Calculated properties

Formula & Space group & Functional & Result \\
\hline
Sc3ZrAs4 & Cmmm & r2SCAN meta-GGA & mean Bader charge (Sc) 1.66 e; mean Bader charge (Zr) 1.77 e; mean Bader charge (As) -1.69 e \\
VAg2SrS4 & I222, no. 23 & r2SCAN meta-GGA & mean Bader charge (Ag) 0.42 e; mean Bader charge (Sr) 1.59 e; mean Bader charge (V) 1.56 e; mean Bader charge (S) -1.00 e \\